Calculated properties

| crystal | system | functional | remark | C_Q(⁶⁷Zn) [MHz] |
|---|---|---|---|---|
| amorphous InGaZnO4 | Zn atom (bonded to 5 O; 3.64 Å from the defect) at an O vacancy holding two H (charge 0; as two H on metals; the missing O was bonded to 3 In and 1 Zn; nearest metals In at 2.1 Å, In at 2.3 Å, Zn at 2.3 Å, In at 2.4 Å and Zn at 2.9 Å) | LAK on r2SCAN geometries | such values missed their lab check; a learned potential made the glass; includes a lasting rearrangement of the glass | 30.2 |